bare anatase TiO2(101), surface Ti atom (bonded to 5 O, and to Cl of the adsorbate; 0.7 Å below the adsorbate-free surface's top heavy atom) beside intact adsorbed AlMe2Cl, coverage 0.86 per nm² / r2SCAN on r2SCAN+rVV10 geometries (remark: less sure, as electrons probably drifted into a level that the hole pulls down) / Bader charge of Ti (with the core hole, counting its charge) 2.06 e
bare, unpassivated (001) surface of the C54 polymorph of TiSi2, surface Ti atom (bonded to 8 Si, and to Cl of the adsorbate; 0.1 Å above the adsorbate-free surface's top heavy atom; one of 2 alike) beside reacted MoOCl4 (split into Cl2Mo (on Si and Ti), O (on Si and Ti) and 2 × Cl (on Ti)), adsorbed at a surface density of 0.64 × 10¹⁴ per cm² / r2SCAN on r2SCAN+rVV10 geometries (remark: the thin slab distorts; the surface is metastable, as it has a lower form; other products may be lower) / Bader charge of Ti (ground state) 1.39 e / Bader charge of Ti (with the core hole, counting its charge) 0.99 e